Q: What does ωB97M-V//ωB97X-D3(BJ) give for the gas-phase dissociation Si(nPr)Cl⁺ → SiCl + nPr⁺ (rearranged) (remark: not checked against measurements)?
A: The dissociation energy D_0 is 1.93 eV.

Q: What does ωB97M-V//ωB97X-D3(BJ) give for the gas-phase dissociation SiF3(NEtMe)⁺ → SiF3⁺ + NEtMe (remark: not checked against measurements)?
A: The dissociation energy D_0 is 4.76 eV.

Q: What does ωB97M-V//ωB97X-D3(BJ) give for the gas-phase dissociation HfF2(NMe2)⁻ → HfF(NMe2)⁻ + F (remark: not checked against measurements)?
A: The dissociation energy D_0 is 7.10 eV.

Q: What does ωB97M-V//ωB97X-D3(BJ) give for the gas-phase dissociation In(CH2SiMe3)Cl2⁺ → InCl2⁺ + CH2SiMe3 (remark: not checked against measurements)?
A: The dissociation energy D_0 is 1.73 eV.

Task: estimate the ωB97M-V//ωB97X-D3(BJ) result for the gas-phase reaction AlOI⁻ → AlI + O⁻ (remark: not checked against measurements).
Answer: dissociation energy D_0 4.59 eV

Q: What does ωB97M-V//ωB97X-D3(BJ) give for the gas-phase dissociation TaMeCl⁺ → TaMe + Cl⁺ (remark: not checked against measurements)?
A: The dissociation energy D_0 is 10.70 eV.

Task: estimate the ωB97M-V//ωB97X-D3(BJ) result for loss of SiH3⁺ from gaseous (CH2SiH3)2⁺ to leave neutral SiH3CH2CH2 (parent molecule: 1,4-disilabutane) (remark: not checked against measurements).
Answer: dissociation energy D_0 2.42 eV

Q: What does ωB97M-V//ωB97X-D3(BJ) give for the gas-phase dissociation B(NMe2)2⁺ → B(NMe2) + NMe2⁺ (remark: not checked against measurements; a ground state's spin is unsure; the ion is taken intact, though it has a lower isomer)?
A: The dissociation energy D_0 is 7.16 eV.

Task: estimate the ωB97M-V//ωB97X-D3(BJ) result for the reaction GeF2Br2⁺(g) → GeFBr2⁺(g) + F(g) (remark: not checked against measurements).
Answer: dissociation energy D_0 2.45 eV

Task: estimate the ωB97M-V//ωB97X-D3(BJ) result for the gas-phase dissociation 1,2,4,5-C6H2F4⁻ → C6H2F3⁻ (SMILES Fc1[c]cc(F)c(F)c1) + F (parent molecule: 1,2,4,5-tetrafluorobenzene) (remark: not checked against measurements; the ion is at best metastable).
Answer: dissociation energy D_0 2.95 eV

Task: estimate the ωB97M-V//ωB97X-D3(BJ) result for the gas-phase dissociation GaMe3(CO)⁻ → GaMe2(CO) + CH3⁻ (remark: not checked against measurements).
Answer: dissociation energy D_0 3.35 eV

Q: What does ωB97M-V//ωB97X-D3(BJ) give for the gas-phase dissociation Si(SiH3)F⁺ → SiF + SiH3⁺ (remark: not checked against measurements)?
A: The dissociation energy D_0 is 2.22 eV.